| Crystal | Space group | Functional | Absorption cross section per unit volume of a small sphere in water from 400 to 700 nm [μm²/μm³] | Absorption cross section per unit volume of a small sphere in water from 700 to 1350 nm [μm²/μm³] |
|---|---|---|---|---|
| orthorhombic Ti₃MoZn | Cmcm, No. 63 | r²SCAN | 11 | 3.4 |
| Cu2GeTe2S | Imm2 | r²SCAN | 12 | 8.6 |
| trigonal YInSn | P3m1, No. 156 | r²SCAN | 10 | 5.1 |
| orthorhombic SrAu₂Zn₅ | Immm, No. 71 | r²SCAN | 15 | 3.4 |